Computed values

crystal  space group  system  method  result  observed
(11-20) ZnAl3C3 surface  #160  slab thickness = 5.1 Å  r2SCAN meta-GGA  density of states within about 0.2 eV of the Fermi energy 0.158 states/eV per atom  -
Rb4GeS4  P-43m  -  LAK  computed bandgap energy 2.86 eV  -
YSc2GaN4  #160  neutral Vac_Y center, cell size N_atoms = 32  DFT (PBE)  computed largest spacing between adjacent energy levels near the Fermi level 0.880 eV; computed gap between the highest occupied and lowest unoccupied levels 0.000 eV  -
alpha-Mn2O3  #206  -  DFT (PBEsol)  lattice parameter a 9.378 Å  a = 9.411 Å (bixbyite, cubic)